Computed values

rVV10 predicts that InB2P3 (space group Fmm2) has a formation energy of 0.2 eV per atom.